DFT results

rev-vdW-DF2 predicts that the decomposition of the MoH adsorbate to Mo and H adatoms on molybdenum (321) has a dTS(Mo-H), breaking bond of 3.23 Å, an abs(ν_imag) at the TS, rigid slab of 248 cm⁻¹, a net adsorbate charge at the transition state from Bader analysis of -0.54 e and a ZPE correction to Ea,fwd of -0.02 eV.